DFT results

We ran r²SCAN+rVV10 on the reaction GeH4(g) → GeH3* + H* (dissociative adsorption; GeH3 goes to the In rest atom and H to the In adatom) at an adatom and the nearest rest atom (bare In and bare In) on InN (0001) surface, 2×2, In adatoms, otherwise adsorbate-free (1.30 nm² supercell) (remark: its electronic state is in doubt; the path was followed in a higher electronic state) and found that its length of the newly formed Ge-In bond in the product is 2.62 Å and its length of the newly formed H-In bond in the product is 2.04 Å.